Ge(100)-(2×1) + 1 Cl per dimer atom + 1.6 O/nm², reaction O(g) → O(surface), surface unit cell of 1.28 nm² by HSE06//r2SCAN+rVV10 (remark: r2SCAN+rVV10 missed its lab check on metals; a rebuilt layer, which a real surface needn't reach) => mean reaction energy (from zero up to this coverage) -5.03 eV